In(101)/BeAl₂O₄(101) interface by r²SCAN+rVV10 → spacing 1.73 Å
NbB(010)/Sb₂Se₃(100) interface by r²SCAN+rVV10 → shortest distance across 2.37 Å, interface dipole -0.85 eV